zinc-blende AlAs by BLYP -> highest Γ phonon frequency (with NAC) 370 1/cm, long-wavelength LO phonon frequency ω$_{LO}$ 370 1/cm [measured: zone-centre LO phonon = 404 cm⁻¹ (300 K)]
calomel (HgCl) by r2SCAN0 -> highest Γ phonon frequency (with NAC) 297 1/cm
Te1 Zn1 (F$\bar{4}$3m) by revPBE+D3 -> highest Γ phonon frequency (with NAC) 210 1/cm, long-wavelength LO phonon frequency ω$_{LO}$ 210 1/cm [measured: zone-centre LO phonon = 208 cm⁻¹ (zincblende)]
gamma-CuI by PBE0 -> highest Γ phonon frequency (with NAC) 142 1/cm, long-wavelength LO phonon frequency ω$_{LO}$ 142 1/cm [measured: zone-centre LO phonon = 147 cm⁻¹ (zinc blende, 190 K, Raman)]
rock-salt AgF (Fm-3m) by DFT (PBE) (remark: the same as without the splitting, since it is a metal in PBE) -> highest Γ phonon frequency (with NAC) 159 1/cm [measured: zone-centre LO phonon = 9.6 THz (NaCl structure)]
Ti2InC (P63/mmc) by BLYP (remark: the same as without the splitting, since it is a metal in BLYP) -> highest Γ phonon frequency (with NAC) 583 1/cm
zinc-blende CuCl (F-43m) by r2SCAN+D3 -> highest Γ phonon frequency (with NAC) 202 1/cm, long-wavelength LO phonon frequency ω$_{LO}$ 202 1/cm [measured: zone-centre LO phonon = 212 cm⁻¹ (zinc blende, 190 K, Raman)]
pyrophanite (MnTiO3) (R-3) by DFT (PBE) -> highest Γ phonon frequency (with NAC) 655 1/cm
B1 NaBr by r2SCAN0 -> highest Γ phonon frequency (with NAC) 209 1/cm, long-wavelength LO phonon frequency ω$_{LO}$ 209 1/cm [measured: zone-centre LO phonon = 209 cm⁻¹ (infrared reflectivity oscillator fit)]
rock-salt RbI by B3LYP -> highest Γ phonon frequency (with NAC) 93.0 1/cm, long-wavelength LO phonon frequency ω$_{LO}$ 92.9 1/cm [measured: zone-centre LO phonon = 3.1513 THz]
InTe (Fm-3m) by B3LYP (remark: the same as without the splitting, since it is a metal in B3LYP) -> highest Γ phonon frequency (with NAC) 56.2 1/cm
rock-salt NiO by B3LYP -> highest Γ phonon frequency (with NAC) 561 1/cm, long-wavelength LO phonon frequency ω$_{LO}$ 561 1/cm [measured: zone-centre LO phonon = 560 cm⁻¹ (NaCl-type, 298 K, black NiO, cation deficient, infrared)]